DFT results

| crystal | symmetry | method | magnetization M [μB/atom] |
|---|---|---|---|
| zirconium vanadium ruthenium silicide Zr2VRu3Si3 | Amm2, #38 | PBEsol | 0.13 |